Calculated properties

Calculations on TaNbS₄ [#160] ((2+2) SL) with HSE06+D3(BJ) yield an electronic DOS in a window of about ±0.4 eV centered on the Fermi energy of 0.428 states/eV per atom.
Calculations on ZrTiSe₂S₂ [#6] ((1+1) SL) with DFT (LDA) yield an electronic DOS in a window of about ±0.4 eV centered on the Fermi energy of 0.247 states/eV per atom.
Calculations on dititanium carbide [#141] with DFT (PBEsol) yield an electronic DOS in a window of about ±0.4 eV centered on the Fermi energy of 0.772 states/eV per atom.
With DFT (PBEsol), we obtain for Mn₂Pd₄SiGe [#12] ((2+2) SL) an electronic DOS in a window of about ±0.4 eV centered on the Fermi energy of 0.443 states/eV per atom, a spin polarization near E_F of -23.33 % and a maximum spin magnetic moment on a single atom of 3.786 μB.
Calculations on Ni₂Pd₂Si [#65] ((3+3) SL) with WC yield an electronic DOS in a window of about ±0.4 eV centered on the Fermi energy of 0.814 states/eV per atom.
Calculations on ScRh₂NiC [#123] with AM05 yield an electronic DOS in a window of about ±0.4 eV centered on the Fermi energy of 0.631 states/eV per atom.
Calculations on BaSrZn₂Si₂ [#99] with hybrid DFT (HSE06) yield an electronic DOS in a window of about ±0.4 eV centered on the Fermi energy of 0.093 states/eV per atom.
Calculations on NbZn₂Tl [#123] with DFT (PBEsol) yield an electronic DOS in a window of about ±0.4 eV centered on the Fermi energy of 0.309 states/eV per atom.
Calculations on Ni₂PdPtSi₂ [#99] ((1+1) SL) with mBEEF yield an electronic DOS in a window of about ±0.4 eV centered on the Fermi energy of 0.193 states/eV per atom.
With DFT (r2SCAN), we obtain for Cu₃Ag₃In₂ [#166] ((1+1) SL) an electronic DOS in a window of about ±0.4 eV centered on the Fermi energy of 0.293 states/eV per atom.
Calculations on Zr₂Ti₂IrCu [#123] ((1+1) SL) with DFT (r2SCAN) yield an electronic DOS in a window of about ±0.4 eV centered on the Fermi energy of 0.621 states/eV per atom.
With DFT (r2SCAN), we obtain for YLuNi₄Sb₂ [#164] ((2+2) SL) an electronic DOS in a window of about ±0.4 eV centered on the Fermi energy of 0.593 states/eV per atom.
Calculations on Nb₂Ru₄TiAl [#123] ((2+2) SL) with TASK (remark: doubtful: the average over energy may be far from the value at the Fermi level itself, and can even change the other way) yield an electronic DOS in a window of about ±0.4 eV centered on the Fermi energy of 0.587 states/eV per atom.
Calculations on Cu2Ni2InSb [P-4m2] (2 + 2 superlattice) with DFT (r2SCAN) yield an electronic DOS in a window of about ±0.4 eV centered on the Fermi energy of 0.630 states/eV per atom.
Calculations on Pd₆AlIn [#166] ((2+2) SL) with hybrid DFT (HSE06) yield an electronic DOS in a window of about ±0.4 eV centered on the Fermi energy of 0.553 states/eV per atom.
With DFT (PBEsol), we obtain for L12 Ni₃Mn [#221] an electronic DOS in a window of about ±0.4 eV centered on the Fermi energy of 1.131 states/eV per atom, a spin polarization near E_F of 19.00 % and a maximum spin magnetic moment on a single atom of 3.050 μB. Experimentally, it has an ordered moment of 3.2 μB (for Mn, ordered alloy).
With TASK, we obtain for Ba2MgCu3Sb4 [P-4m2] an electronic DOS in a window of about ±0.4 eV centered on the Fermi energy of 0.121 states/eV per atom.
Calculations on Mg₂Cd₂CoCu₃ [#99] ((1+1) SL) with DFT (r2SCAN) yield an electronic DOS in a window of about ±0.4 eV centered on the Fermi energy of 0.333 states/eV per atom, a spin polarization near E_F of -13.80 %, an isotropic shear modulus μ (Hill approximation) of 35.91 GPa, a Hill-averaged Young's modulus of 94.48 GPa, a max. Γ phonon freq. (computed cell) of 294.1 cm-1 and a maximum spin magnetic moment on a single atom of 1.726 μB.
Calculations on Ta₂SiGe₃ [#38] with LDA (VWN) yield an electronic DOS in a window of about ±0.4 eV centered on the Fermi energy of 0.289 states/eV per atom.
Calculations on Y10CP [R-3m] (1 + 1 superlattice) with N12 yield an electronic DOS in a window of about ±0.4 eV centered on the Fermi energy of 1.319 states/eV per atom.
With TM, we obtain for Sc₆SiGeS₄ [#59] ((2+2) SL) an electronic DOS in a window of about ±0.4 eV centered on the Fermi energy of 0.323 states/eV per atom.
Calculations on Zr₂PtCo₃Si₄ [#115] with hybrid DFT (HSE06) yield an electronic DOS in a window of about ±0.4 eV centered on the Fermi energy of 0.305 states/eV per atom.
With MS-B86bl, we obtain for TaCoMo [P-4m2] (2 + 2 superlattice) an electronic DOS in a window of about ±0.4 eV centered on the Fermi energy of 1.094 states/eV per atom.
With DFT (PBEsol), we obtain for NiIrGe2 [Pmc21] (1 + 1 superlattice) an electronic DOS in a window of about ±0.4 eV centered on the Fermi energy of 0.329 states/eV per atom.
Calculations on Zn₂InGaP₂O₂ [#6] ((1+1) SL) with DFT (PBEsol) yield an electronic DOS in a window of about ±0.4 eV centered on the Fermi energy of 0.112 states/eV per atom.
With DFT (r2SCAN), we obtain for SrCaPd4Al2 [Pmm2] (1 + 1 superlattice) an electronic DOS in a window of about ±0.4 eV centered on the Fermi energy of 0.352 states/eV per atom.
Calculations on Au₂NiGa [#139] with PBEsol+SOC yield an electronic DOS in a window of about ±0.4 eV centered on the Fermi energy of 0.520 states/eV per atom.
Calculations on SnMoO₄ [#109] with revTPSS yield an electronic DOS in a window of about ±0.4 eV centered on the Fermi energy of 0.192 states/eV per atom, a spin polarization near E_F of 74.72 % and a maximum spin magnetic moment on a single atom of 1.749 μB.
Calculations on Ru₄SiGe [#26] ((1+1) SL) with DFT (LDA) yield an electronic DOS in a window of about ±0.4 eV centered on the Fermi energy of 0.851 states/eV per atom.
Calculations on LaYCo₂Bi₄ [#129] ((2+2) SL) with EV93 yield an electronic DOS in a window of about ±0.4 eV centered on the Fermi energy of 0.593 states/eV per atom, a spin polarization near E_F of -10.42 % and a maximum spin magnetic moment on a single atom of 1.019 μB.
With DFT (r2SCAN), we obtain for Mg4ZnSiAl4 [Pmmm] (1 + 1 superlattice) (remark: doubtful) an electronic DOS in a window of about ±0.4 eV centered on the Fermi energy of 0.342 states/eV per atom.
With DFT (PBEsol), we obtain for MgTaPtAu [#99] ((1+1) SL) an electronic DOS in a window of about ±0.4 eV centered on the Fermi energy of 0.534 states/eV per atom, an isotropic shear modulus μ (Hill approximation) of 67.67 GPa, a Hill-averaged Young's modulus of 177.5 GPa, a max. Γ phonon freq. (computed cell) of 269.2 cm-1, a ν_VRH of 0.311 and a longitudinal acoustic velocity (polycrystalline average) of 4.033 km s⁻¹.